Calculated properties

Q: What does rev-vdW-DF2 give for the reaction Rh(acac)(cod)(g) + 67/6 O3(g) → Rh(s) + 13 CO2(g) + 19/2 H2O(g) (acac: acetylacetonate, cod: 1,5-cyclooctadiene) (remark: this method missed its lab check, putting depositions too far uphill)?
A: The electronic reaction energy ΔEr is -83.66 eV, the reaction Gibbs energy at 200 °C with all gaseous species at partial pressures of 1 bar is -90.42 eV, the reaction Gibbs energy at 300 °C with all gaseous species at partial pressures of 1 bar is -91.91 eV and the reaction Gibbs energy at 400 °C with all gaseous species at partial pressures of 1 bar is -93.37 eV.

Task: estimate the optB88-vdW//rev-vdW-DF2 result for the reaction Zr(CH3)2Cp2(g) + 2 SiH4(g) → ZrSi2(s) + 6 C2H4(g) (remark: this method missed its lab check, putting depositions too far uphill).
Answer: electronic reaction energy ΔEr 1.06 eV, reaction Gibbs energy at 200 °C with all gaseous species at partial pressures of 1 bar -0.87 eV, reaction Gibbs energy at 300 °C with all gaseous species at partial pressures of 1 bar -1.35 eV and reaction Gibbs energy at 400 °C with all gaseous species at partial pressures of 1 bar -1.82 eV